DFT results

compound	symmetry	system	method	remark	result
orthorhombic nickel silicide (NiSi)	Pnma, #62	MnP structure with b < a < c, sheared on the (100) plane in the [010] direction, remaining stresses relaxed to zero	r2SCAN meta-GGA	-	minimum Ni–Si distance at maximum stress among atoms that are neighbors in the unstrained crystal 2.26 Å; d_max(Ni–Si) at peak stress over pairs that are neighbors at zero strain 2.58 Å; smallest nickel–nickel separation at maximum stress between atoms that were neighbours at zero strain 2.66 Å; longest Ni–Ni bond length at peak stress (bonds as defined in the unstrained crystal) 2.72 Å; smallest silicon–silicon separation at maximum stress between atoms that were neighbours at zero strain 2.53 Å; longest Si–Si bond length at peak stress (bonds as defined in the unstrained crystal) 2.72 Å
substitutional Ni (on Si) at the (011) twin interface in Strukturbericht C54 TiSi2	-	0.88 solute atoms per nm², with a the shortest axis and c the longest	r2SCAN meta-GGA	-	shortest nickel-silicon distance 2.24 Å; shortest nickel-titanium distance 2.53 Å; net Bader charge of the Ni solute atom -0.63 e; grain boundary expansion relative to the clean boundary, measured along the boundary normal 0.00 Å
Ni substituting for Mo at the (112)[1-10] symmetric tilt grain boundary in C11b MoSi2	-	4.89 solute atoms per nm²	r2SCAN meta-GGA	the solute changed the boundary's structure	shortest nickel-silicon distance 2.18 Å; net Bader charge of the Ni solute atom -0.79 e; grain boundary expansion relative to the clean boundary, measured along the boundary normal -0.20 Å